1. ScUSe3 in No. 63: DFT-r2SCAN size of the spin moment per uranium atom with spin-orbit interaction included 2.44 μ_B
2. VSbO2Cl in P21/m: r²SCAN+U size of the spin moment per vanadium atom with spin-orbit interaction included 2.20 μ_B
3. LiPuZrS4 in No. 74: DFT-r2SCAN size of the spin moment per plutonium atom with spin-orbit interaction included 4.46 μ_B, net spin magnetisation including spin-orbit coupling 4.84 μB per formula unit
4. ThCoAs in No. 164: DFT-r2SCAN size of the spin moment per cobalt atom with spin-orbit interaction included 0.48 μ_B
5. SrNpTiO6 in No. 163: DFT-r2SCAN size of the spin moment per neptunium atom with spin-orbit interaction included 0.93 μ_B, net spin magnetisation including spin-orbit coupling 0.94 μB per formula unit
6. La2NiPt4Sn3 in No. 115: DFT-r2SCAN size of the spin moment per nickel atom with spin-orbit interaction included 0.40 μ_B, net spin magnetisation including spin-orbit coupling 0.47 μB per formula unit
7. Na2InNpCl6 in R3: r²SCAN+rVV10 size of the spin moment per neptunium atom with spin-orbit interaction included 3.56 μ_B, net spin magnetisation including spin-orbit coupling 3.88 μB per formula unit
8. Nb3Fe8Sn in No. 156: DFT-r2SCAN size of the spin moment per iron atom with spin-orbit interaction included 2.54 μ_B, net spin magnetisation including spin-orbit coupling 17.13 μB per formula unit
9. TiVSn in I4/mmm: DFT-r2SCAN size of the spin moment per vanadium atom with spin-orbit interaction included 1.54 μ_B
10. Cs5Am2S4AtCl8 in No. 71: r²SCAN+rVV10 size of the spin moment per americium atom with spin-orbit interaction included 5.31 μ_B, size of the spin moment per sulfur atom with spin-orbit interaction included 0.16 μ_B
11. CsYbGaTe3 in No. 63: r²SCAN+rVV10 size of the spin moment per ytterbium atom with spin-orbit interaction included 0.15 μ_B, net spin magnetisation including spin-orbit coupling 0.15 μB per formula unit
12. Ra2OsO5(OH) in No. 8: DFT-r2SCAN size of the spin moment per osmium atom with spin-orbit interaction included 0.32 μ_B
13. HfTiMnIn in No. 99: DFT-r2SCAN size of the spin moment per hafnium atom with spin-orbit interaction included 0.35 μ_B, size of the spin moment per titanium atom with spin-orbit interaction included 0.95 μ_B, size of the spin moment per manganese atom with spin-orbit interaction included 2.69 μ_B, net spin magnetisation including spin-orbit coupling 0.87 μB per formula unit
14. Ba4FeRe2O12 in No. 12: r²SCAN+U size of the spin moment per iron atom with spin-orbit interaction included 3.50 μ_B
15. VFePt2 in P4/mmm: DFT-r2SCAN size of the spin moment per iron atom with spin-orbit interaction included 3.27 μ_B, size of the spin moment per platinum atom with spin-orbit interaction included 0.19 μ_B
16. La4AsN2Te2 in No. 12: r²SCAN+rVV10 size of the spin moment per arsenic atom with spin-orbit interaction included 0.35 μ_B